DFT results

Formula & Space group & System & Method & Surface energy σ [J/m²] \\
\hline
Sr$_{8}$Bi$_{4}$O$_{17}$ (010) surface & Cm, #8 & - & r²SCAN & 0.84 \\
SrAl2SiO3N2 & P212121 & (001) surface & r²SCAN & 1.49 \\
Mn$_{2}$Pd$_{3}$ (401) surface & Cmmm, #65 & - & r²SCAN & 1.78 \\
CaAuAs (11-24) surface & P6$_{3}$/mmc, #194 & - & r2SCAN+rVV10 & 0.89 \\
MgNiGe (112) surface & Pnma, #62 & spin polarization neglected & r²SCAN & 1.18 \\
Mg$_{2}$ZnAs$_{2}$ (0001) surface & P3m1, #156 & - & r²SCAN & 0.66 \\
La$_{3}$Ni$_{4}$Si$_{4}$ (015) surface & Immm, #71 & spin polarization neglected & r²SCAN & 1.23 \\
EuCu$_{3}$Fe$_{4}$O$_{12}$ (100) surface & Im-3, #204 & - & r²SCAN & 1.34 \\